Computed values

## LaPdCuZn intermetallic (space group R3m)
mBEEF results
remark: doubtful: it includes the strain energy of another functional's geometry
formation energy per atom: -0.6 eV atom⁻¹

## chromium aluminum sulfide CrAl₂S₄ (space group P-1)
GGA-PBEsol results
formation energy per atom: -0.9 eV atom⁻¹

## Cu₂CdSiSe₄ (space group Pmn2₁)
GGA-PBEsol results
formation energy per atom: -0.4 eV atom⁻¹

## Ti2Nb3Ni5 (space group P4/mmm)
r²SCAN+rVV10 results
formation energy per atom: -0.2 eV atom⁻¹